Simulation summary

We ran DFT (PBEsol) on cubic CdTe in F-43m, cubic (under uniaxial tension along [211], all other stress components relaxed) (remark: not checked against measurements) and found that its ε_eng at peak tensile stress is 20 %.
When Zr in P63/mmc (in tension along [2-1-10], other stresses relaxed) is calculated with DFT (PBEsol) (remark: not checked against measurements), the ε_eng at peak tensile stress is 3.8 %.
When CuBe in Pm-3m (in tension along [110], other stresses relaxed) is calculated with DFT (PBEsol) (remark: not checked against measurements; in r2SCAN an instability sets in before the peak), the ε_eng at peak tensile stress is 22.5 %.
When Ti2AlC in P63/mmc (MAX-phase structure, in tension along [10-10], other stresses relaxed) is calculated with r2SCAN meta-GGA (remark: not checked against measurements; in r2SCAN an instability sets in before the peak), the ε_eng at peak tensile stress is 20 %.
When VN in Fm-3m (in tension along [100], other stresses relaxed) is calculated with DFT (PBEsol) (remark: not checked against measurements; in r2SCAN the structure is unstable, or nearly so, even before it's strained; earlier instabilities weren't tested), the ε_eng at peak tensile stress is 15 %.
When BN in P63/mmc (layered hexagonal structure, in tension along [10-10], other stresses relaxed) is calculated with r2SCAN+rVV10 (remark: not checked against measurements), the ε_eng at peak tensile stress is 17.5 %.
We ran DFT (PBEsol) on hexagonal TiB2 in P6/mmm, hexagonal (AlB2-type, uniaxial tension along [10-10], other stress components relaxed) (remark: not checked against measurements) and found that its ε_eng at peak tensile stress is 16 %.
When Ag in Fm-3m (in tension along [211], other stresses relaxed) is calculated with RPBE (remark: not checked against measurements; in r2SCAN an instability sets in before the peak), the ε_eng at peak tensile stress is 17.5 %.
When Ni3Sn4 in C2/m (Ni3Sn4-type structure, axes b < c < a, β = 105°, in tension along [001], other stresses relaxed) is calculated with r2SCAN meta-GGA (remark: not checked against measurements), the ε_eng at peak tensile stress is 10 %.
We ran RPBE on tetragonal TiAl3 in I4/mmm, tetragonal (D0₂₂, [001] uniaxial-stress tension (transverse and shear stresses zero)) (remark: not checked against measurements; in r2SCAN an instability sets in before the peak) and found that its ε_eng at peak tensile stress is 27.5 %.